{"formula": "BaMg5Au2", "sg": "Immm", "case": "(010) slab, film 12.4 angstroms in thickness", "xc": "r²SCAN", "E_surf [J/m^2]": 0.73}
{"formula": "Ag2AsS3", "sg": "Imm2", "case": "(010) slab, film 22.8 angstroms in thickness", "xc": "LDA", "remark": "doubtful: it includes the strain energy of another functional's geometry", "E_surf [J/m^2]": 0.33}
{"formula": "AuSn", "sg": "Pnma", "case": "(110) slab, film 9.9 angstroms in thickness", "xc": "HSE06", "remark": "doubtful: it includes the strain energy of another functional's geometry", "E_surf [J/m^2]": 0.52}
{"formula": "BaPtNiAl5", "sg": "Imm2", "case": "(100) slab, film 4.1 angstroms in thickness", "xc": "r²SCAN", "E_surf [J/m^2]": 1.21}